1. bismuth tellurobromide (BiTeBr) (space group P6$_{3}$mc): PET-MAD-S 1.6+D3(BJ) (machine-learned potential) volume 34.7 Å³ per atom
2. V$_{3}$Sb$_{2}$Se$_{3}$ (space group P-62m), +2.4% strain along [0001], no Poisson relaxation: GGA-PBEsol net magnetic moment 0.45 μB per atom
3. AlGa$_{6}$P$_{7}$ (space group R3m), +3% strain along [11-20], no Poisson relaxation: GGA-PBE theoretical smallest direct gap 1.302 eV
4. CrTiN$_{2}$ (space group P4/mmm): GGA-PBE density of states within about 0.2 eV of the Fermi level 0.343 states/eV per atom, mean Fermi velocity 5.406 10⁵ m/s, spin polarisation near the Fermi level -14.21 %, largest spin moment on one atom 2.312 μB
5. MoBaP$_{2}$O$_{8}$ (space group P-3m1): PET-OMat-S (machine-learned potential) elastic constant C11 150.1 GPa, elastic constant C12 76.36 GPa, elastic constant C13 32.15 GPa, elastic constant C33 81.68 GPa, elastic constant C44 -0.21 GPa
6. BiVC2 (space group R3m): PBE+D3(BJ) volume 16.5 Å³ per atom
7. ordered Sc$_{0.5}$In$_{0.5}$N (space group C2/m): LAK (remark: doubtful: it includes the strain energy of another functional's geometry) formation energy -0.96 eV per atom
8. ordered TiTe$_{1.5}$S$_{0.5}$, two-dimensional crystal, both in-plane lattice constants changed by -3%: GGA-PBEsol (remark: doubtful) work function 4.87 eV
9. ordered Mg$_{0.5}$Cd$_{0.5}$Cl$_{2}$, two-dimensional crystal, -2% in-plane uniaxial strain perpendicular to the shortest lattice vector: GGA-PBEsol transverse strain in the plane 0.638 %
10. ZrHfAs$_{3}$Se (space group P4mm), biaxial ε$_{∥}$ = +1%, (110) plane: LDA density of states within about 0.2 eV of the Fermi level 0.195 states/eV per atom, energy relative to the unstrained cell 3.319 meV/atom, mean in-plane stress, positive in tension 2.745 GPa
11. BaSrZrSnO6 (space group F-43m): GGA-PBEsol volume 14.0 Å³ per atom
12. AlLuLa$_{2}$O$_{6}$ (space group Cm): SevenNet-l3i5 (machine-learned potential) volume 14.8 Å³ per atom